Calculated properties

monoclinic TlBaAcCuO5 [P21, no. 4] was studied in r2SCAN meta-GGA, where its volume equals 15 Å³ per atom. monoclinic RhVO4H [P2/m, no. 10] was studied in r2SCAN meta-GGA, where its volume equals 9 Å³ per atom. CuBS2 [Pca21] was studied in r2SCANh, where its volume equals 14 Å³ per atom. tetragonal TiMnCo2C [P4/mmm, no. 123] was studied in r2SCAN meta-GGA, where its volume equals 11 Å³ per atom. trigonal Gd2SnI2 [P-3m1, no. 164] was studied in r2SCAN+rVV10, where its volume equals 36 Å³ per atom. monoclinic SrP2O4F4 [C2/c, no. 15] was studied in r2SCAN+rVV10, where its volume equals 15 Å³ per atom. orthorhombic LuCoGeSi [Cmcm, no. 63] was studied in r2SCAN meta-GGA, where its volume equals 16 Å³ per atom. tetragonal CeEuAl2O6 [P4/mmm, no. 123] was studied in GGA-PBE, where its volume equals 11 Å³ per atom. Within r2SCAN meta-GGA, triclinic Cs3Rb2(SCN)5 [P1, no. 1] is found to have a volume of 26 Å³ per atom. chalcopyrite LiInSe2 was studied in GGA-PBE, where its volume equals 27 Å³ per atom. Cs3KZnSe3 [P31c] was studied in r2SCAN+rVV10, where its volume equals 37 Å³ per atom. Within HSE06 hybrid DFT, rhombohedral K4PtS2 [R-3m, no. 166] is found to have a volume of 31 Å³ per atom. Within r2SCAN+U, tetragonal Cs2CrI2Cl4 [I4/mmm, no. 139] is found to have a volume of 33 Å³ per atom. Within DFT-LDA, Li10Hg2S7 [Fmm2] is found to have a volume of 17 Å³ per atom. Within r2SCAN meta-GGA, monoclinic SeS [C2, no. 5] is found to have a volume of 28 Å³ per atom. orthorhombic Rb2TiIrO6 [Cmc21, no. 36] was studied in r2SCAN meta-GGA, where its volume equals 14 Å³ per atom.